DFT results

a-InGaZnO4 (cooling rate 3 K/ps), O atom (bonded to 2 In and 2 Zn; 3.17 Å from the defect) at interstitial H (charge +1; as a hydroxyl; nearest metals Zn at 2.4 Å, Zn at 2.4 Å, In at 2.6 Å, Zn at 2.7 Å and In at 2.9 Å); HSE06 on r²SCAN geometries (remark: such values missed their lab check; a learned potential made the glass); NQCC C_Q for ¹⁷O: 3.12 MHz